Calculated properties

MgLaIrSi2 [I-4m2], (100) surface, 6.2 Å film / r²SCAN / DOS within ~0.2 eV of E_F 0.542 states/eV per atom
PuB2C [R-3m] / SOGGA / volume per atom 10.7 Å³ per atom
Sn₂PdPt₃La₂ [P3m1], neutral La vacancy (8-fold site), 32-atom supercell / rev-vdW-DF2 / DOS within ~0.4 eV of E_F 0.561 states/eV per atom
RbNa2Bi [Pmmn], (100) surface, 10.9 Å film / HISS / electron affinity (EA) 2.79 eV